Simulation summary

An O atom (neighbours In at 2.12 Å (which has 5 O), In at 2.19 Å (6 O), In at 2.22 Å (6 O), Ga at 2.22 Å (5 O)) in amorphous ternary oxide containing indium and gallium in a mole ratio of 1 to 1 (undefected host, quenched structure no. 2, broadening width 1 eV, energies corrected to reproduce the experimental peak in ZnO) was studied in r2SCAN with a full core hole (remark: not checked against measurements; a learned potential made the glass), where its O K-edge absorption cross section at the 1st of 2 peaks equals 1.01 Mb and its O K-edge XAS intensity at the top of peak 2 of 2 (as a cross section) equals 0.85 Mb. Within transition-state theory on ωB97M-V//r2SCAN+rVV10, the reaction O-H* + MoO2Cl2 → O-MoO2Cl* + HCl at a full inhibitor layer of bis(dimethylamino)dimethylsilane (bound by SiMe2(NMe2)2 + H* → SiC4H12N* + C2H7N; 1.8 per nm²), less one molecule per cell, on amorphous Al2O3 with 7.2 OH per nm² (1.11 nm² cell, gas at 10 Pa) (remark: not checked against measurements; one patch of a glass that a learned potential made; the slab has a lower form; with estimated vibrations) is found to have an activation energy for reaction out of the adsorbed state from the Arrhenius equation at 400 °C of 0.82 eV, a log10 of the first-order rate constant for reaction of the adsorbed species, in s⁻¹, at 400 °C of 7.1, a log10 of the reverse rate constant in s⁻¹ at 400 °C of 8.0, a k_B T² d ln k_des/dT for the gaseous product at 400 °C of 0.41 eV, a log10 k in s⁻¹ for the product desorption step at 400 °C of 12.5 and a log10 of the fraction of impinging molecules that react at 400 °C of -0.5.